DFT results

compound & symmetry & case & theory & result \\
\hline
Au2Ni3Sn2 & R-3m & - & HSE & formation energy -0.13 eV per atom \\
YCuSnSe2S & Cc & -1.2% biaxial strain in the (100) plane & B3LYP & theoretical smallest direct gap 2.811 eV \\
PbSi$_4$C$_5$ & Imm2 & - & PET-OMat-S (machine-learned potential) & volume 11.8 Å³ per atom \\
Y$_4$Se$_3$SCl$_4$ & Fmm2 & shear strain of +0.75% between the [100] and [001] directions & r2SCAN+D3(BJ)-ATM & energy relative to the unstrained cell 0.035 meV/atom; shear stress 0.052 GPa \\